Relaxed structures from a DFT study of interstitial H near the interface of Si2N2O on Si(001)

They can include metastable forms and reference structures, such as a clean host or a free molecule. Learned potentials proposed many of the starting structures, and made any amorphous part.

A periodic cell (H9N50O25Si161, charge +1), relaxed in r2SCAN:
245
Lattice="11.5491 0 0 0 11.5491 0 -0.0578 0.2343 28.0609" pbc="T T T"
O 7.362 7.472 0.1
N 11.323 0.231 0.17
N 3.499 3.332 0.362
Si 9.49 3.912 0.715
Si 6.539 11.479 0.674
Si 1.379 0.331 0.895
Si 5.102 3.699 0.919
Si 5.9 7.625 0.867
Si 1.361 7.767 0.91
Si 9.698 0.096 0.987
Si 10.475 7.806 0.991
Si 2.073 4.022 1.144
Si 1.897 9.806 2.039
Si 5.814 1.808 2.101
Si 9.62 5.868 2.077
Si 5.965 9.639 2.097
Si 9.523 2.062 2.247
Si 5.588 5.705 2.185
Si 9.755 9.671 2.251
Si 1.669 2.084 2.412
Si 1.921 5.981 2.366
Si 7.645 5.81 3.445
Si 3.899 9.753 3.374
Si 3.807 1.914 3.48
Si 7.623 1.986 3.587
Si 11.471 5.772 3.595
Si 7.786 9.614 3.569
Si 0.092 9.745 3.614
Si 11.356 2.04 3.74
Si 3.827 5.926 3.687
Si 3.829 0.042 4.879
Si 3.833 3.878 4.864
Si 7.67 3.933 4.894
Si 7.681 7.699 4.91
Si 11.532 7.762 4.913
Si 3.867 7.894 4.911
Si 7.697 11.578 4.907
Si 11.509 0.073 5.008
Si 11.473 3.945 5.046
Si 5.742 3.934 6.246
Si 1.925 0.068 6.288
Si 5.756 0.057 6.252
Si 1.927 3.891 6.265
Si 9.539 3.932 6.334
Si 9.603 7.745 6.293
Si 1.923 7.781 6.266
Si 5.768 7.798 6.296
Si 9.576 11.591 6.33
Si 1.921 1.993 7.644
Si 5.761 2.006 7.605
Si 1.938 5.823 7.605
Si 5.735 5.838 7.633
Si 1.897 9.694 7.648
Si 9.579 1.99 7.661
Si 9.585 5.837 7.685
Si 5.761 9.72 7.659
Si 9.575 9.671 7.679
Si 3.845 2.018 8.986
Si 7.657 2.001 9.01
Si 11.528 1.995 8.989
Si 0.01 5.796 8.975
Si 3.821 5.813 9.007
Si 7.65 5.831 9.023
Si 3.828 9.71 9.012
Si 7.657 9.715 9.049
Si 11.528 9.686 9.013
Si 0.003 7.717 10.315
Si 3.824 7.749 10.325
Si -0.02 0.088 10.355
Si 3.836 0.121 10.357
Si 7.659 0.111 10.403
Si -0.007 3.894 10.389
Si 3.816 3.9 10.408
Si 7.666 3.899 10.406
Si 7.643 7.76 10.357
Si 9.614 7.723 11.633
Si 9.614 0.099 11.721
Si 1.911 0.16 11.712
Si 5.717 7.718 11.704
Si 1.916 7.751 11.685
Si 5.724 0.12 11.765
Si 1.891 3.894 11.805
Si 5.736 3.877 11.776
Si 9.615 3.889 11.76
Si 9.624 9.65 12.945
Si 1.906 9.737 12.94
Si 5.693 9.669 12.983
Si 5.751 5.804 13.105
Si 1.919 5.866 13.108
Si 9.575 5.856 13.058
Si 5.729 2.008 13.237
Si 9.654 1.973 13.171
Si 1.888 1.991 13.25
Si 7.665 9.536 14.2
Si 3.764 9.693 14.335
Si 0.008 9.822 14.272
Si 11.495 5.981 14.392
Si 7.733 1.936 14.522
Si 3.853 5.774 14.493
Si 7.675 5.76 14.465
Si 3.798 2 14.681
Si 11.516 2.038 14.68
Si 7.658 11.364 15.584
Si 7.591 7.737 15.718
Si 3.784 7.779 15.694
Si 11.489 8.003 15.667
Si -0.009 4.176 15.848
Si 7.816 3.877 15.905
Si 3.83 11.464 15.879
Si 11.412 11.488 15.932
Si 3.81 3.99 16.086
Si 9.531 8.207 16.918
Si 5.854 10.689 16.901
Si 1.833 7.735 17.015
Si 5.652 8.158 17.061
Si 5.894 3.663 17.23
Si 9.348 11.114 17.173
Si 1.842 11.251 17.202
Si 9.729 4.401 17.325
Si 1.794 4.597 17.317
O 9.284 1 18.005
N 1.683 6.261 18.029
N 2.104 9.444 17.992
H 3.134 9.423 18.021
N 9.085 9.582 18.049
N 6.079 2.189 18.268
H 10.081 3.336 18.287
O 5.303 7.263 18.436
O 1.477 3.493 18.501
Si 9.757 6.559 18.466
N 1.926 0.675 18.619
N 6.304 4.691 18.625
Si 6.154 0.494 18.733
N 8.254 7.146 19.098
Si 5.501 5.971 19.431
Si 8.852 1.458 19.49
Si 1.721 2.217 19.452
Si 6.645 3.262 19.508
Si 8.291 8.844 19.479
N 11.016 7.013 19.646
N 4.843 11.196 19.606
Si 3.318 0.358 19.736
Si 1.11 6.529 19.69
Si 1.663 9.444 19.744
N 7.497 0.476 19.877
H 7.905 6.668 19.925
O 6.809 9.383 19.927
O 0.069 9.602 19.887
N 3.373 2.058 19.975
N 8.245 3.017 19.967
N 4.107 5.135 20.009
N 2.115 7.902 20.345
O 10.132 1.17 20.441
N 2.496 10.64 20.618
Si 4.126 3.414 20.681
Si 10.838 8.388 20.697
O 5.717 3.118 20.848
N 1.343 5.303 20.797
O 6.273 6.472 20.831
Si 5.519 10.006 20.765
N 9.233 8.802 20.931
N 0.811 2.483 20.957
Si 3.002 5.466 21.261
N 4.731 8.583 21.435
Si 7.497 0.34 21.596
Si 10.841 2.067 21.601
Si 8.432 3.27 21.687
O 10.045 3.498 21.784
Si 1.346 3.892 21.81
Si 3.089 8.122 21.833
N 3.063 3.873 21.89
N 6.029 11.138 21.99
H 7.691 4.444 22.123
Si 5.916 7.444 22.115
O -0.015 8.246 22.162
Si 2.423 10.785 22.303
N 8.721 10.982 22.334
N 8.04 1.773 22.489
N 3.05 6.577 22.533
Si 8.691 9.3 22.483
O 3.618 0.203 22.687
N 7.173 8.48 22.738
O 1.071 11.422 22.854
N 2.609 9.265 22.998
Si 5.132 0.334 23.22
N 10.751 1.424 23.219
Si 9.136 0.718 23.417
N 5.168 2.045 23.384
N 0.807 4.256 23.444
H 6.05 2.535 23.456
N 5.383 6.384 23.468
H 6.805 8.8 23.636
Si 11.107 8.085 23.734
Si 0.81 1.089 23.902
O 7.945 6.066 23.853
N 10.54 6.504 23.91
N 9.738 9.129 23.911
N 2.199 2.126 23.964
Si 3.778 5.972 24.01
Si 3.873 2.607 24.313
Si 11.318 5.108 24.421
N 3.494 4.315 24.452
Si 6.531 5.961 24.613
Si 1.887 3.679 24.685
Si 2.202 9.365 24.659
Si 9.214 5.954 24.806
N 0.884 8.222 24.837
N 5.389 11.356 24.811
N 8.513 11.566 24.903
N 9.872 4.362 25.006
H 1.796 10.707 24.952
H 5.23 10.403 25.112
O 6.551 4.457 25.215
Si 9.204 10.036 25.282
N 3.211 6.793 25.414
O 0.565 0.715 25.46
O 6.439 7.103 25.777
O 3.46 9.302 25.75
N 0.674 5.535 25.868
Si 1.512 6.988 25.877
N 4.123 2.072 25.976
Si 5.409 0.965 26.077
N 6.854 1.948 26.143
O 8.07 9.191 26.1
O 8.928 6.696 26.224
N 9.787 1.743 26.315
N 1.627 3.239 26.345
O 10.411 10.493 26.28
Si 8.252 0.981 26.371
Si 9.755 3.44 26.438
Si 10.972 0.482 26.548
Si 6.869 3.618 26.596
Si 7.704 7.703 26.603
Si 3.551 7.947 26.662
Si 2.938 2.431 27.154
Si 0.792 4.424 27.263
N 8.363 3.886 27.357
N 1.985 7.677 27.392
O 5.445 11.64 27.458
O 5.772 4.236 27.569
H 10.018 8.185 27.639
N 10.78 3.989 27.689
O 4.72 8.018 27.737
O 2.405 1.008 27.791
N 8.14 0.285 28.003

A periodic cell (H9N50O25Si161, charge -1), relaxed in r2SCAN:
245
Lattice="11.5491 0 0 0 11.5491 0 -0.0578 0.2343 28.0609" pbc="T T T"
O 7.368 7.463 0.109
N 11.342 0.224 0.165
N 3.515 3.347 0.36
Si 9.513 3.9 0.714
Si 6.55 11.489 0.686
Si 5.894 7.638 0.845
Si 1.395 0.344 0.887
Si 5.114 3.703 0.927
Si 1.387 7.779 0.886
Si 9.716 0.092 0.98
Si 10.495 7.807 0.981
Si 2.084 4.03 1.135
Si 1.908 9.815 2.031
Si 5.822 1.814 2.114
Si 9.632 5.869 2.065
Si 5.968 9.643 2.096
Si 9.534 2.057 2.249
Si 5.582 5.721 2.176
Si 9.768 9.67 2.246
Si 1.677 2.094 2.408
Si 1.925 5.991 2.353
Si 7.647 5.819 3.431
Si 3.902 9.758 3.375
Si 3.808 1.918 3.484
Si 7.632 1.991 3.592
Si 11.477 5.781 3.589
Si 7.792 9.616 3.564
Si 0.1 9.749 3.611
Si 11.365 2.044 3.739
Si 3.824 5.932 3.683
Si 3.824 0.045 4.882
Si 3.827 3.885 4.863
Si 7.668 3.944 4.887
Si 7.681 7.703 4.906
Si 11.532 7.768 4.913
Si 3.861 7.897 4.911
Si 7.696 11.58 4.907
Si 11.509 0.076 5.008
Si 11.473 3.952 5.041
Si 5.736 3.94 6.239
Si 1.92 0.072 6.294
Si 5.751 0.061 6.251
Si 1.921 3.899 6.268
Si 9.535 3.941 6.328
Si 1.919 7.786 6.271
Si 5.763 7.803 6.292
Si 9.599 7.751 6.292
Si 9.573 11.596 6.331
Si 1.91 2 7.648
Si 5.748 2.012 7.6
Si 1.927 5.829 7.613
Si 5.72 5.842 7.628
Si 9.568 2 7.659
Si 9.574 5.842 7.683
Si 1.887 9.699 7.655
Si 5.75 9.724 7.658
Si 9.565 9.676 7.682
Si 3.835 2.025 8.99
Si 7.641 2.01 9.006
Si 11.514 2.003 8.992
Si -0.008 5.801 8.979
Si 3.811 5.819 9.013
Si 7.632 5.835 9.017
Si 3.818 9.715 9.018
Si 11.516 9.69 9.019
Si 7.642 9.721 9.05
Si -0.021 7.72 10.322
Si 3.808 7.755 10.333
Si 3.82 0.128 10.363
Si 7.638 0.123 10.399
Si 11.512 0.095 10.358
Si 3.8 3.905 10.417
Si 7.638 3.907 10.405
Si 11.523 3.901 10.397
Si 7.616 7.761 10.351
Si 9.579 7.727 11.63
Si 9.589 0.108 11.718
Si 1.893 0.164 11.717
Si 5.7 7.73 11.715
Si 1.894 7.75 11.688
Si 5.709 0.132 11.771
Si 1.873 3.897 11.814
Si 5.716 3.886 11.794
Si 9.583 3.894 11.757
Si 1.87 9.735 12.937
Si 9.576 9.656 12.936
Si 5.669 9.684 12.991
Si 5.718 5.818 13.124
Si 1.904 5.867 13.12
Si 9.545 5.859 13.054
Si 9.625 1.982 13.17
Si 1.863 1.995 13.259
Si 5.697 2.014 13.256
Si 7.633 9.565 14.226
Si 11.502 9.826 14.246
Si 3.733 9.713 14.323
Si 11.465 5.986 14.38
Si 7.708 1.931 14.533
Si 3.828 5.799 14.533
Si 7.652 5.785 14.474
Si 3.764 1.982 14.705
Si 11.48 2.032 14.679
Si 11.498 8.002 15.637
Si 7.595 11.376 15.643
Si 3.751 7.823 15.714
Si 7.573 7.761 15.739
Si -0.014 4.182 15.838
Si 7.807 3.889 15.897
Si 3.698 11.446 15.905
Si 11.367 11.482 15.9
Si 3.791 3.986 16.11
Si 9.543 8.227 16.905
Si 5.761 10.715 16.927
Si 1.816 7.908 17.059
Si 5.624 8.197 17.064
Si 5.903 3.631 17.239
Si 9.337 11.13 17.171
Si 9.725 4.418 17.31
Si 1.769 4.656 17.338
Si 1.687 11.203 17.295
N 1.815 9.481 17.942
O 9.306 1.014 18.02
N 1.67 6.331 17.999
N 9.1 9.588 18.056
H 3.536 11.454 18.084
N 6.134 2.161 18.272
H 10.043 3.347 18.277
O 5.323 7.257 18.419
O 1.411 3.587 18.532
Si 9.775 6.58 18.453
N 1.432 0.721 18.6
N 6.321 4.672 18.623
Si 6.176 0.467 18.813
N 8.265 7.144 19.088
Si 1.592 2.191 19.376
Si 5.5 5.96 19.402
Si 3.361 0.302 19.5
Si 8.879 1.46 19.508
Si 6.644 3.245 19.518
Si 8.31 8.838 19.488
N 11.029 7.038 19.63
Si 1.134 6.57 19.665
Si 1.639 9.479 19.651
N 3.29 2.039 19.774
N 4.975 11.306 19.846
N 7.564 0.45 19.912
N 4.09 5.124 19.93
H 7.921 6.657 19.91
N 8.238 3.009 20.009
O 6.84 9.369 19.967
O 0.073 9.65 20.061
N 2.127 7.928 20.3
O 10.137 1.194 20.486
Si 4.056 3.358 20.538
N 2.534 10.663 20.502
Si 10.856 8.38 20.72
O 5.645 3.072 20.804
N 1.353 5.348 20.793
O 6.253 6.451 20.825
Si 5.578 10.033 20.835
N 0.786 2.527 20.958
N 9.239 8.755 20.951
Si 3.028 5.453 21.216
N 4.762 8.599 21.464
Si 7.566 0.307 21.629
Si 10.851 2.095 21.629
Si 8.425 3.248 21.722
O 10.027 3.513 21.85
N 3.066 3.842 21.817
Si 1.347 3.923 21.765
Si 3.098 8.13 21.765
Si 5.93 7.441 22.104
N 6.161 11.063 22.128
H 7.631 4.388 22.165
O -0.013 8.147 22.18
Si 2.461 10.809 22.178
N 8.819 10.962 22.347
N 8.074 1.747 22.532
N 3.1 6.576 22.486
Si 8.719 9.277 22.489
O 3.685 11.691 22.68
N 7.208 8.444 22.756
O 1.13 11.465 22.784
N 2.567 9.277 22.907
Si 5.181 0.296 23.247
N 10.789 1.431 23.249
Si 9.189 0.7 23.432
N 5.225 2.007 23.413
H 6.096 2.516 23.391
N 0.844 4.269 23.444
N 5.411 6.38 23.471
H 6.806 8.8 23.625
Si 11.119 8.047 23.738
Si 0.858 1.074 23.881
O 7.969 6.029 23.878
N 10.548 6.476 23.944
N 9.76 9.095 23.931
N 2.252 2.103 23.965
Si 3.801 5.969 23.969
Si 3.925 2.602 24.294
N 3.533 4.305 24.406
Si 11.345 5.09 24.438
Si 1.935 3.657 24.641
Si 6.545 5.948 24.617
Si 2.208 9.361 24.567
Si 9.232 5.918 24.834
N 0.915 8.204 24.813
H 1.79 10.687 24.907
N 5.38 11.341 24.862
N 8.54 11.537 24.916
N 9.902 4.33 25.026
O 6.559 4.447 25.234
H 5.155 10.405 25.17
Si 9.233 10.008 25.288
N 3.227 6.759 25.405
O 0.598 0.703 25.451
O 3.481 9.28 25.658
O 6.457 7.088 25.787
N 0.652 5.565 25.907
Si 1.532 6.988 25.867
N 4.156 2.1 25.982
Si 5.421 0.972 26.089
O 8.108 9.169 26.127
N 6.879 1.935 26.157
N 9.807 1.715 26.324
N 1.657 3.266 26.319
O 8.937 6.658 26.255
O 10.445 10.471 26.286
Si 8.27 0.956 26.369
Si 9.784 3.408 26.448
Si 11.002 0.462 26.534
Si 6.893 3.603 26.602
Si 7.723 7.682 26.611
Si 3.574 7.954 26.61
Si 2.958 2.454 27.138
Si 0.807 4.429 27.251
N 8.391 3.865 27.364
N 2.018 7.702 27.373
O 5.439 11.668 27.49
O 5.813 4.227 27.594
H 10.028 8.188 27.633
N 10.811 3.951 27.703
O 4.739 8.061 27.697
O 2.414 1.035 27.784
N 8.15 0.274 28.012

A periodic cell (H9N50O25Si161, charge -1), relaxed in r2SCAN:
245
Lattice="11.5491 0 0 0 11.5491 0 -0.0578 0.2343 28.0609" pbc="T T T"
O 7.345 7.471 0.103
N 11.324 0.225 0.167
N 3.498 3.328 0.356
Si 9.489 3.906 0.724
Si 6.531 11.481 0.671
Si 1.379 0.328 0.891
Si 5.097 3.695 0.923
Si 5.882 7.627 0.865
Si 1.365 7.763 0.908
Si 9.696 0.093 0.983
Si 10.477 7.803 0.989
Si 2.072 4.018 1.14
Si 1.899 9.805 2.036
Si 5.815 1.807 2.104
Si 9.623 5.867 2.08
Si 5.959 9.641 2.096
Si 5.582 5.706 2.186
Si 9.757 9.67 2.249
Si 9.526 2.057 2.251
Si 1.673 2.08 2.41
Si 1.923 5.976 2.364
Si 7.644 5.812 3.445
Si 3.898 9.755 3.377
Si 3.809 1.914 3.483
Si 7.625 1.986 3.591
Si 11.476 5.772 3.598
Si 7.785 9.616 3.567
Si 0.094 9.746 3.613
Si 11.362 2.038 3.741
Si 3.826 5.926 3.691
Si 3.834 0.043 4.884
Si 3.837 3.878 4.868
Si 7.675 3.935 4.895
Si 7.685 7.703 4.912
Si -0.01 7.764 4.916
Si 3.87 7.895 4.914
Si 7.702 11.578 4.911
Si 11.517 0.072 5.011
Si 11.483 3.944 5.046
Si 5.747 3.936 6.249
Si 1.933 0.07 6.295
Si 5.762 0.059 6.257
Si 1.934 3.892 6.271
Si 9.549 3.935 6.332
Si 1.93 7.785 6.272
Si 5.772 7.802 6.3
Si 9.609 7.75 6.294
Si 9.584 11.594 6.334
Si 5.768 2.009 7.61
Si 1.95 5.826 7.611
Si 5.741 5.841 7.637
Si 1.934 1.994 7.652
Si 9.592 1.996 7.663
Si 9.596 5.84 7.682
Si 1.908 9.698 7.658
Si 5.769 9.723 7.666
Si 9.584 9.675 7.686
Si -0.008 2 8.994
Si 3.857 2.023 8.999
Si 7.669 2.011 9.009
Si 0.019 5.801 8.975
Si 3.831 5.817 9.019
Si 7.662 5.833 9.019
Si -0.01 9.692 9.022
Si 3.838 9.716 9.026
Si 7.666 9.723 9.057
Si 0.019 7.719 10.319
Si 3.836 7.754 10.338
Si -0.003 0.096 10.366
Si 3.849 0.128 10.374
Si 7.672 0.127 10.405
Si 0.017 3.901 10.392
Si 3.829 3.905 10.425
Si 7.668 3.907 10.408
Si 7.657 7.759 10.354
Si 9.628 7.728 11.632
Si 9.626 0.107 11.725
Si 1.924 0.175 11.731
Si 9.628 3.892 11.742
Si 5.739 7.719 11.707
Si 1.926 7.756 11.701
Si 5.747 0.147 11.775
Si 1.906 3.895 11.826
Si 5.748 3.882 11.8
Si 9.639 9.655 12.946
Si 9.589 5.85 13.042
Si 1.926 9.746 12.951
Si 5.723 9.682 12.96
Si 5.744 5.816 13.128
Si 1.948 5.871 13.127
Si 9.668 1.991 13.165
Si 1.93 2 13.283
Si 5.706 2.02 13.274
Si 7.686 9.54 14.208
Si 3.813 9.678 14.296
Si 0.015 9.83 14.275
Si 11.502 5.986 14.378
Si 7.745 1.949 14.509
Si 7.696 5.769 14.452
Si 3.861 5.838 14.551
Si -0.022 2.043 14.678
Si 3.802 1.906 14.77
Si -0.016 7.993 15.649
Si 7.707 11.387 15.574
Si 7.63 7.727 15.725
Si 0.004 4.188 15.844
Si 3.783 7.874 15.765
Si 7.819 3.889 15.898
Si 11.422 11.503 15.931
Si 3.784 11.21 16.05
Si 3.799 3.992 16.062
H 3.778 9.722 16.847
Si 9.573 8.227 16.897
Si 5.924 10.664 16.868
Si 5.694 8.182 17.038
Si 1.828 7.877 17.087
Si 5.881 3.668 17.21
Si 9.374 11.119 17.156
Si 9.737 4.421 17.313
Si 1.802 4.643 17.323
Si 1.757 11.103 17.276
O 9.296 1.007 18.002
N 1.666 6.302 18.031
N 1.736 9.439 18.004
N 9.108 9.59 18.053
N 6.079 2.188 18.251
H 10.073 3.357 18.284
O 5.337 7.272 18.417
O 1.479 3.512 18.498
Si 9.769 6.586 18.45
N 1.881 0.659 18.628
N 6.299 4.688 18.617
Si 6.155 0.482 18.693
N 8.257 7.152 19.083
Si 1.706 2.207 19.42
Si 5.5 5.982 19.405
Si 8.843 1.456 19.479
Si 6.631 3.256 19.491
Si 8.293 8.846 19.47
N 11.009 7.056 19.648
N 4.845 11.212 19.581
Si 3.298 0.341 19.693
Si 1.101 6.56 19.677
Si 1.602 9.461 19.705
N 7.491 0.475 19.867
H 7.919 6.668 19.909
O 6.809 9.382 19.935
N 3.356 2.05 19.958
N 8.231 3.014 19.965
N 4.101 5.143 19.99
O 0.046 9.683 20.126
N 2.084 7.916 20.344
O 10.11 1.171 20.452
Si 4.106 3.413 20.647
N 2.516 10.624 20.605
Si 10.822 8.39 20.743
Si 5.493 10.011 20.725
O 5.697 3.116 20.835
N 1.326 5.318 20.785
O 6.261 6.473 20.826
N 0.793 2.495 20.947
N 9.2 8.767 20.955
Si 2.99 5.474 21.234
N 4.713 8.59 21.427
Si 7.479 0.332 21.579
Si 10.831 2.073 21.594
Si 8.413 3.262 21.677
O 10.024 3.498 21.797
Si 1.33 3.908 21.782
Si 3.06 8.13 21.8
N 3.049 3.879 21.869
N 6.008 11.133 21.975
H 7.668 4.431 22.124
Si 5.894 7.451 22.097
O -0.042 8.155 22.203
Si 2.407 10.776 22.275
N 8.694 10.972 22.339
N 8.02 1.766 22.487
N 3.044 6.581 22.514
Si 8.661 9.288 22.485
O 3.595 11.72 22.742
N 7.146 8.474 22.758
O 1.059 11.42 22.843
N 2.572 9.255 22.986
Si 5.123 0.316 23.211
N 10.736 1.422 23.218
Si 9.119 0.713 23.404
N 5.159 2.028 23.38
H 6.034 2.534 23.385
N 0.796 4.265 23.441
N 5.369 6.382 23.462
H 6.751 8.821 23.634
Si 11.081 8.067 23.759
Si 0.797 1.082 23.886
O 7.936 6.056 23.868
N 9.718 9.122 23.92
N 2.187 2.121 23.959
Si 3.762 5.971 23.984
N 10.515 6.492 23.959
Si 3.863 2.602 24.292
N 3.486 4.31 24.44
Si 11.305 5.096 24.433
Si 6.512 5.966 24.609
Si 2.181 9.357 24.64
Si 1.881 3.673 24.667
Si 9.193 5.93 24.833
N 5.403 11.349 24.81
N 0.865 8.215 24.855
N 8.509 11.564 24.907
N 9.86 4.342 25.023
H 1.768 10.692 24.952
H 5.207 10.405 25.116
O 6.54 4.466 25.229
Si 9.193 10.033 25.282
N 3.197 6.78 25.407
O 0.555 0.713 25.452
O 3.447 9.294 25.733
O 6.42 7.111 25.774
N 0.654 5.534 25.885
Si 1.501 6.981 25.879
N 4.117 2.07 25.964
Si 5.408 0.967 26.064
N 6.852 1.95 26.144
O 8.069 9.187 26.116
N 9.782 1.732 26.33
N 1.624 3.239 26.336
O 8.898 6.671 26.251
O 10.402 10.486 26.284
Si 8.246 0.975 26.369
Si 10.968 0.473 26.543
Si 9.751 3.425 26.452
Si 6.866 3.618 26.599
Si 7.686 7.7 26.605
Si 3.544 7.942 26.645
Si 2.935 2.43 27.141
Si 0.788 4.417 27.261
N 8.359 3.876 27.37
N 1.986 7.669 27.393
O 5.438 11.651 27.455
O 5.774 4.234 27.579
H 10.017 8.178 27.637
N 10.78 3.974 27.7
O 4.708 8.025 27.729
O 2.401 1.009 27.784
N 8.133 0.281 28.004

A periodic cell (H9N50O25Si161, charge -1), relaxed in r2SCAN:
245
Lattice="11.5491 0 0 0 11.5491 0 -0.0578 0.2343 28.0609" pbc="T T T"
O 7.367 7.476 0.108
N 11.345 0.228 0.164
N 3.516 3.348 0.364
Si 9.514 3.905 0.72
Si 6.553 11.491 0.683
Si 5.894 7.65 0.846
Si 1.396 0.346 0.89
Si 5.114 3.707 0.928
Si 1.389 7.787 0.891
Si 9.719 0.096 0.98
Si 10.498 7.81 0.985
Si 2.087 4.034 1.141
Si 1.911 9.819 2.039
Si 5.825 1.816 2.113
Si 9.635 5.873 2.071
Si 5.972 9.649 2.101
Si 5.585 5.727 2.174
Si 9.771 9.673 2.249
Si 9.538 2.058 2.251
Si 1.681 2.096 2.411
Si 1.93 5.996 2.356
Si 7.649 5.821 3.433
Si 3.906 9.759 3.38
Si 3.813 1.918 3.485
Si 7.635 1.989 3.593
Si 11.482 5.782 3.593
Si 7.797 9.617 3.568
Si 0.103 9.75 3.617
Si 11.369 2.043 3.743
Si 3.83 5.934 3.686
Si 3.83 0.046 4.886
Si 3.833 3.884 4.864
Si 7.672 3.943 4.888
Si 7.686 7.703 4.911
Si 11.537 7.767 4.918
Si 3.868 7.897 4.915
Si 7.702 11.58 4.911
Si 11.515 0.076 5.014
Si 11.479 3.952 5.044
Si 5.743 3.937 6.243
Si 1.927 0.07 6.298
Si 5.758 0.059 6.256
Si 1.929 3.895 6.27
Si 9.541 3.938 6.331
Si 9.605 7.747 6.298
Si 1.926 7.784 6.275
Si 5.77 7.801 6.298
Si 9.579 11.594 6.337
Si 5.756 2.009 7.605
Si 1.936 5.824 7.615
Si 5.728 5.838 7.633
Si 1.919 1.997 7.652
Si 9.575 1.997 7.664
Si 9.581 5.835 7.69
Si 1.896 9.696 7.659
Si 5.758 9.721 7.664
Si 9.572 9.673 7.687
Si 3.843 2.02 8.995
Si 7.649 2.005 9.012
Si 11.524 1.997 8.995
Si 0.003 5.792 8.983
Si 3.819 5.813 9.018
Si 7.639 5.828 9.024
Si 3.826 9.71 9.024
Si 11.524 9.684 9.023
Si 7.65 9.716 9.056
Si -0.009 7.712 10.322
Si 3.817 7.749 10.337
Si 3.829 0.123 10.37
Si 7.646 0.117 10.406
Si 11.522 0.09 10.363
Si -0.012 3.891 10.404
Si 3.81 3.899 10.423
Si 7.644 3.899 10.414
Si 7.625 7.755 10.357
Si 9.593 7.717 11.63
Si 9.6 0.101 11.722
Si 1.902 0.155 11.724
Si 1.903 7.743 11.693
Si 5.709 7.721 11.72
Si 5.718 0.123 11.78
Si 1.887 3.885 11.825
Si 5.721 3.873 11.805
Si 9.595 3.886 11.759
Si 9.593 9.646 12.936
Si 1.888 9.726 12.944
Si 5.674 9.673 12.998
Si 5.728 5.808 13.13
Si 9.559 5.85 13.055
Si 1.916 5.86 13.124
Si 9.633 1.976 13.173
Si 1.882 1.98 13.275
Si 5.699 2 13.272
Si 7.648 9.546 14.219
Si 3.743 9.718 14.34
Si 11.518 9.813 14.251
Si 11.477 5.98 14.384
Si 7.717 1.924 14.538
Si 3.838 5.789 14.539
Si 7.666 5.769 14.474
Si 3.773 1.956 14.74
Si 11.489 2.034 14.68
Si 11.513 7.993 15.647
Si 7.615 11.359 15.626
Si 7.589 7.743 15.735
Si 3.769 7.814 15.717
Si -0.007 4.18 15.846
Si 7.811 3.881 15.908
Si 11.359 11.482 15.894
Si 3.732 11.424 15.972
Si 3.795 3.977 16.116
Si 9.553 8.219 16.906
Si 5.803 10.678 16.919
Si 1.836 7.893 17.065
Si 5.647 8.176 17.065
Si 5.901 3.631 17.247
Si 9.337 11.121 17.174
Si 9.731 4.413 17.318
Si 1.778 4.643 17.345
Si 1.679 11.171 17.266
N 1.839 9.473 17.945
H 3.836 0.539 17.98
O 9.309 1.006 18.021
N 1.684 6.319 18.007
N 9.108 9.581 18.056
N 6.134 2.162 18.277
H 10.055 3.34 18.281
O 5.336 7.256 18.429
O 1.413 3.558 18.527
Si 9.787 6.577 18.458
N 1.604 0.7 18.602
N 6.314 4.672 18.632
Si 6.168 0.457 18.785
N 8.278 7.139 19.093
Si 3.394 0.377 19.427
Si 1.63 2.197 19.413
Si 5.508 5.965 19.419
Si 8.871 1.462 19.506
Si 6.641 3.244 19.525
Si 8.318 8.833 19.491
N 11.042 7.051 19.627
Si 1.143 6.576 19.669
Si 1.666 9.491 19.657
N 4.954 11.23 19.768
N 7.549 0.455 19.904
N 3.295 2.073 19.88
H 7.932 6.653 19.916
N 8.239 3.012 20.007
N 4.1 5.145 19.971
O 6.851 9.36 19.973
O 0.095 9.662 20.06
N 2.139 7.933 20.303
O 10.139 1.2 20.477
N 2.567 10.688 20.474
Si 4.071 3.39 20.597
Si 10.872 8.393 20.717
O 5.662 3.091 20.827
N 1.354 5.354 20.798
O 6.278 6.454 20.833
Si 5.571 10.018 20.819
N 0.783 2.537 20.967
N 9.253 8.764 20.95
Si 3.022 5.48 21.241
N 4.767 8.589 21.467
Si 7.553 0.312 21.62
Si 10.845 2.1 21.629
Si 8.421 3.254 21.72
Si 1.348 3.934 21.781
Si 3.101 8.144 21.774
O 10.023 3.517 21.85
N 3.066 3.879 21.86
Si 5.938 7.44 22.11
Si 2.47 10.838 22.147
N 6.133 11.083 22.095
H 7.634 4.397 22.165
O -0.004 8.152 22.179
N 8.801 10.966 22.344
N 8.067 1.751 22.525
N 3.084 6.599 22.512
Si 8.722 9.282 22.486
O 3.677 11.72 22.688
N 7.211 8.451 22.758
O 1.134 11.488 22.757
N 2.569 9.308 22.893
Si 5.176 0.312 23.238
N 10.782 1.431 23.245
Si 9.181 0.705 23.427
N 5.223 2.024 23.414
H 6.097 2.529 23.411
N 0.839 4.277 23.456
N 5.409 6.378 23.473
H 6.811 8.813 23.625
Si 11.125 8.056 23.737
Si 0.857 1.08 23.872
O 7.969 6.037 23.881
N 9.767 9.108 23.926
N 2.248 2.115 23.97
Si 3.798 5.979 23.983
N 10.549 6.488 23.953
Si 3.921 2.611 24.3
N 3.53 4.316 24.431
Si 11.346 5.104 24.45
Si 6.545 5.951 24.619
Si 2.211 9.381 24.554
Si 1.931 3.666 24.653
Si 9.232 5.927 24.837
N 0.925 8.213 24.806
N 5.393 11.351 24.85
H 1.785 10.702 24.899
N 8.542 11.545 24.915
N 9.903 4.341 25.034
O 6.564 4.45 25.237
H 5.171 10.412 25.153
Si 9.236 10.016 25.285
O 0.594 0.709 25.443
N 3.233 6.771 25.419
O 3.482 9.296 25.648
O 6.455 7.092 25.789
N 0.659 5.577 25.915
Si 1.537 7.003 25.871
N 4.154 2.099 25.985
Si 5.424 0.974 26.086
O 8.108 9.175 26.12
N 6.88 1.94 26.159
N 9.809 1.723 26.327
N 1.653 3.268 26.328
O 8.934 6.665 26.259
O 10.445 10.477 26.286
Si 8.273 0.962 26.37
Si 11.004 0.469 26.532
Si 9.785 3.416 26.454
Si 6.895 3.607 26.606
Si 7.72 7.691 26.611
Si 3.575 7.977 26.611
Si 2.957 2.455 27.142
Si 0.809 4.436 27.259
N 8.391 3.869 27.371
N 2.017 7.726 27.375
O 5.446 11.665 27.484
O 5.811 4.23 27.594
H 10.031 8.191 27.637
N 10.811 3.96 27.709
O 4.739 8.085 27.698
O 2.417 1.035 27.787
N 8.154 0.277 28.012
